First-principles data

Q: What does r2SCAN molecular dynamics give for the recoil ejection of SiF2 from the surface of initially bare Si(100), with buckled dimers (p(2×2)), then modified (added HF: 5.1 per nm²) (kick along the outward normal to the group SiF2 as a whole, which has 2 Si-Si bonds to the surface and whose Si lies 1.37 Å below the highest atom, 1.18 nm² cell at 0 K) (remark: this method missed its lab check on differences between elements' cohesive energies; the threshold for a recoil of one of its atoms alone could be quite different)?
A: The min. recoil energy required for ejection is 5.47 eV and the threshold recoil energy / frozen-atom removal energy is 1.52.